With DFT (r2SCAN), we obtain for a P interstitial (P_i) in Pt5Te4 in P2_1/c (remark: with the framework broken) a P binding energy (one added atom) of -0.88 eV.

Calculations on a P interstitial (P_i) in Pt2Si in I4/mmm with DFT (r2SCAN) (remark: with the framework broken) yield a P binding energy (one added atom) of -2.84 eV.

Calculations on a P interstitial (P_i) in Gd3Y13O24 in P1 with DFT (r2SCAN) yield a P binding energy (one added atom) of -4.35 eV, a volume occupied by a single inserted P atom of 14.9 Å³ and a change in total cell magnetisation on addition of one phosphorus atom of -1 μ_B.

With DFT (r2SCAN), we obtain for interstitial P in MnNi4 in I4/m (remark: with the framework broken) a P binding energy (one added atom) of -0.82 eV.

Calculations on a P interstitial (P_i) in Pr3Th5As8 in R-3m with r2SCAN+rVV10 (remark: sensitive to the k-mesh) yield a P binding energy (one added atom) of -1.44 eV.

Calculations on a P interstitial (P_i) in Hg3BeTe4 in P-43m with r2SCAN+rVV10 yield a P binding energy (one added atom) of -2.14 eV, a volume occupied by a single inserted P atom of 16.6 Å³ and a change in total cell magnetisation on addition of one phosphorus atom of 1 μ_B.

With DFT (r2SCAN), we obtain for a P interstitial (P_i) in Sc4HfN5 in Immm (remark: with one N atom pushed out of its site) a P binding energy (one added atom) of -6.47 eV and a volume occupied by a single inserted P atom of 23.2 Å³.

Calculations on a P interstitial (P_i) in ordered TiGe0.5Si0.5 in P2_1/m with DFT (r2SCAN) yield a P binding energy (one added atom) of -2.63 eV, a volume occupied by a single inserted P atom of 18.0 Å³ and a change in total cell magnetisation on addition of one phosphorus atom of 0.00 μ_B.

With DFT (r2SCAN), we obtain for a P interstitial (P_i) in ZnBe3O4 in I-42m a P binding energy (one added atom) of -7.77 eV, a volume occupied by a single inserted P atom of 20.7 Å³ and a change in total cell magnetisation on addition of one phosphorus atom of 1 μ_B.

With DFT (r2SCAN), we obtain for a P interstitial (P_i) in inverse spinel MgGa2O4 in Imma (remark: may include the filling of a band, with the framework broken) a P binding energy (one added atom) of -6.13 eV.

With r2SCAN+rVV10, we obtain for a P interstitial (P_i) in ordered CdTe0.5Se0.5 in P-4m2 a P binding energy (one added atom) of -2.18 eV, a volume occupied by a single inserted P atom of 27.8 Å³ and a change in total cell magnetisation on addition of one phosphorus atom of 1 μ_B.

Calculations on a P interstitial (P_i) in δ′-NbN in P6_3/mmc with DFT (r2SCAN) (remark: with one N atom pushed out of its site) yield a P binding energy (one added atom) of -7.28 eV and a volume occupied by a single inserted P atom of 19.9 Å³.

With DFT (r2SCAN), we obtain for a P interstitial (P_i) in MgZr2N3 in Pnma (remark: with one N atom pushed out of its site) a P binding energy (one added atom) of -5.53 eV and a volume occupied by a single inserted P atom of 21.7 Å³.

With DFT (r2SCAN), we obtain for interstitial P in Zr3N4 in Pnma (remark: may include the filling of a band) a P binding energy (one added atom) of -3.04 eV.

Calculations on a P interstitial (P_i) in Ti3Nb2B6 in Cmmm with DFT (r2SCAN) (remark: with one B atom pushed out of its site, with the framework broken) yield a P binding energy (one added atom) of -3.00 eV.

Calculations on a P interstitial (P_i) in ordered NiGe0.125Si0.875 in P-1 with DFT (r2SCAN) (remark: with the framework broken) yield a P binding energy (one added atom) of -2.59 eV.